Task: estimate the PBEsol on HSE06 bands result for CB electrons in hexagonal diamond elemental silicon in P63/mmc, hexagonal (remark: The power factor isn't converged with the carriers' mesh of wavevectors).
Answer: carrier drift mobility in the a direction at 300 K 900 cm²/(V s) and c-axis drift mobility (300 K) 210 cm²/(V s)

Q: What does PBEsol on HSE06 bands + SOC give for CB electrons in ordered Cd0.5Zn0.5Te in P-4m2, tetragonal?
A: The drift mobility at 300 K is 1300 cm²/(V s), the weighted mobility (T = 300 K) is 47 cm²/(V s), the diffusivity D (T = 300 K) is 34 cm²/s, the momentum scattering time (300 K) is 86 fs, the acoustic phonon contribution to resistivity (to the nearest 5%) is 0.00 and the conductivity effective mass at 300 K is 0.12 m_0.

Task: estimate the PBEsol on HSE06 bands result for CB electrons in h-boron nitride (remark: The power factor isn't converged with the carriers' mesh of wavevectors).
Answer: drift mobility at 300 K 62 cm²/(V s), weighted mobility (T = 300 K) 230 cm²/(V s), diffusivity D (T = 300 K) 1.6 cm²/s, momentum scattering time (300 K) 22 fs, acoustic phonon contribution to resistivity (to the nearest 5%) 40 and conductivity effective mass at 300 K 0.62 m_0

Task: estimate the PBEsol on HSE06 bands result for hole carriers in 2H-tungsten(IV) sulfide.
Answer: drift mobility at 300 K 690 cm²/(V s), weighted mobility (T = 300 K) 340 cm²/(V s), diffusivity D (T = 300 K) 18 cm²/s, momentum scattering time (300 K) 250 fs, acoustic phonon contribution to resistivity (to the nearest 5%) 65 and conductivity effective mass at 300 K 0.64 m_0

Q: What does PBEsol on HSE06 bands + SOC give for hole carriers in bromellite (beryllium monoxide) (remark: Along at least one direction, the mobility isn't converged; The power factor isn't converged with the carriers' mesh of wavevectors)?
A: The carrier drift mobility in the a direction at 300 K is 57 cm²/(V s) and the c-axis drift mobility (300 K) is 160 cm²/(V s).

Q: What does PBEsol on HSE06 bands + SOC give for electrons in ZrMo2O8 in C2/m?
A: The drift mobility at 300 K is 20 cm²/(V s), the weighted mobility (T = 300 K) is 28 cm²/(V s), the diffusivity D (T = 300 K) is 0.52 cm²/s, the momentum scattering time (300 K) is 12 fs, the acoustic phonon contribution to resistivity (to the nearest 5%) is 15 and the conductivity effective mass at 300 K is 1.0 m_0.

Task: estimate the PBEsol on HSE06 bands + SOC result for CB electrons in CdAs2 (cadmium diarsenide) in I4122, tetragonal.
Answer: drift mobility at 300 K 400 cm²/(V s), weighted mobility (T = 300 K) 65 cm²/(V s), diffusivity D (T = 300 K) 10 cm²/s, momentum scattering time (300 K) 52 fs, acoustic phonon contribution to resistivity (to the nearest 5%) 10 and conductivity effective mass at 300 K 0.23 m_0

Q: What does PBEsol on HSE06 bands give for hole carriers in HfSiO4 (hafnium(IV) silicate) in I41/amd, tetragonal (remark: Along at least one direction, the mobility isn't converged; The power factor isn't converged with the carriers' mesh of wavevectors)?
A: The drift mobility at 300 K is 7.1 cm²/(V s), the weighted mobility (T = 300 K) is 47 cm²/(V s), the diffusivity D (T = 300 K) is 0.18 cm²/s, the momentum scattering time (300 K) is 9.5 fs, the conductivity effective mass at 300 K is 2.3 m_0 and the DOS effective mass including valley degeneracy at 300 K is 3.5 m_0.

Q: What does PBEsol on HSE06 bands give for electrons in GeSi3 in P-4m2?
A: The drift mobility at 300 K is 2100 cm²/(V s), the weighted mobility (T = 300 K) is 460 cm²/(V s), the diffusivity D (T = 300 K) is 54 cm²/s, the momentum scattering time (300 K) is 450 fs, the acoustic phonon contribution to resistivity (to the nearest 5%) is 45 and the conductivity effective mass at 300 K is 0.37 m_0.

Task: estimate the PBEsol on HSE06 bands + SOC result for CB electrons in 2H-tungsten(IV) telluride in P63/mmc, hexagonal (remark: Along at least one direction, the mobility isn't converged).
Answer: carrier drift mobility in the a direction at 300 K 170 cm²/(V s) and c-axis drift mobility (300 K) 120 cm²/(V s)

Q: What does PBEsol on HSE06 bands + SOC give for hole carriers in chalcopyrite silver thioaluminate (remark: At their thermal speed the carriers would travel less than 0.5 nm between collisions, so transport in bands, which the calculation assumes, doesn't hold)?
A: The drift mobility at 300 K is 5.2 cm²/(V s), the weighted mobility (T = 300 K) is 76 cm²/(V s), the diffusivity D (T = 300 K) is 0.13 cm²/s, the momentum scattering time (300 K) is 6.0 fs, the acoustic phonon contribution to resistivity (to the nearest 5%) is 5 and the conductivity effective mass at 300 K is 2.0 m_0.

Q: What does PBEsol on HSE06 bands + SOC give for hole carriers in ordered ZnTe0.125Se0.875 in F-43m, cubic?
A: The drift mobility at 300 K is 86 cm²/(V s), the weighted mobility (T = 300 K) is 76 cm²/(V s), the diffusivity D (T = 300 K) is 2.2 cm²/s, the momentum scattering time (300 K) is 30 fs, the acoustic phonon contribution to resistivity (to the nearest 5%) is 5 and the conductivity effective mass at 300 K is 0.61 m_0.